First-principles data

orthorhombic tungsten monophosphide, +2% uniaxial strain along [100] by HSE → density of states within about 0.2 eV of the Fermi energy 0.291 states/eV per atom